Computed values

Task: estimate the r2SCAN+rVV10 result for a freestanding (100)-oriented Hf0.5Zr0.5O2 thin film 8 cation layers thick, cut from the ferroelectric orthorhombic Pca2_1 phase (polar axis c, Hf and Zr in alternate planes, with 2 H2O taken up on each face per 26 Å² cell) (remark: this method missed its lab check).
Answer: surface energy γ (mean of both faces, relative to the crystal and free H2O at 0 K) -0.07 J m⁻² and E_ads per H2O on the clean slab (negative if exothermic) -1.552 eV

Q: What does TASK on r2SCAN geometries give for GaAs (F-43m) with B on 6.25% of the Ga sites (1.4×10²¹ cm⁻³) (periodic array of neutral dopants, at the undoped r2SCAN lattice, no spin-orbit coupling) (remark: not checked against measurements)?
A: The impurity potential seen by electrons 0.41 eV from EC at a crystal momentum transfer of 1.11 Å⁻¹ (rms matrix element × V_cell) is 32 eV Å³.

Q: What does DLPNO-CCSD(T)/CBS//B3LYP-D4 plus ωB97M-V/SMD solvation give for hydrolytic cleavage of the silicon–oxygen bond of the SiO2 model compound Si(OH)2F-OSi(OH)3 by H3O⁺ in aqueous acid (3 further explicit waters, etchant at 1 mol/L, associative path) (remark: this method missed its lab check; the change with temperature is unreliable; probably too high, as the hydronium must stay beside the bond)?
A: The lg(k/s⁻¹) per bond from Eyring theory at 80 °C and c(etchant) = 1 mol/L is -2.7 and the lg(k/s⁻¹) per bond from Eyring theory at 160 °C and c(etchant) = 1 mol/L is -2.1.

Q: What does ωB97M-V/SMD//B3LYP-D4 give for the third transition state in the aqueous cleavage of the Si-Ge bond of SiHF2-GeH3 (a cluster model of SiGe) by HF2⁻ (3 further explicit waters, etchant at 1 mol/L, associative path; at this point: Si-Ge breaks)?
A: The WBI of the Si–Ge bond to the leaving group is 0.19, the IAO charge on the central Si atom is 1.74 e and the IAO atomic charge on the departing Ge atom is -0.32 e.